First-principles data

r2SCAN meta-GGA predicts that the (221) surface of β-Ta (space group P42/mnm, #136) has a surface formation energy of 2.9 J m⁻². As measured, Ta (bcc, Im-3m) has a mean surface energy of 2.9 J/m² (best value, extrapolated to 0 K). r2SCAN meta-GGA gives the (100) surface of Nb2Sr7O12 (space group P2/c, #13) (remark: may be polar) a surface formation energy of 1.5 J m⁻². r2SCAN meta-GGA predicts that the (01-1) surface of Mg5Ta4O15 (space group P1) has a surface formation energy of 1.1 J m⁻². r2SCAN meta-GGA gives the (100) surface of Be2Ga2Al4O11 (space group C2/c) a surface formation energy of 1.6 J m⁻². r2SCAN meta-GGA gives the (010) surface of NbNaO3 (space group Pnma, #62) a surface formation energy of 1.1 J m⁻². r2SCAN meta-GGA predicts that the (11-2) surface of SnInLaCaO6 (space group Pc, #7) has a surface formation energy of 1.3 J m⁻². r2SCAN meta-GGA predicts that the (113) surface of Ti2Ge3Si (space group Pmma, #51) has a surface formation energy of 1.3 J m⁻². r2SCAN meta-GGA predicts that the (010) surface of KH4B5C2O8 (space group Pma2, #28) (different surface termination) has a surface formation energy of 0.1 J m⁻². r2SCAN meta-GGA gives the (21-32) surface of YFe3Si2 (space group P6/mmm) a surface formation energy of 2.0 J m⁻². r²SCAN+rVV10 predicts that the (100) surface of SnCs2I6 double perovskite has a surface formation energy of 0.2 J m⁻². r²SCAN+rVV10 predicts that the (001) surface of BeBaTe2 (space group I-42d, #122) has a surface formation energy of 0.5 J m⁻². r2SCAN meta-GGA gives the (001) surface of TaAlO3 (space group Cm, #8) (remark: may be polar) a surface formation energy of 1.3 J m⁻².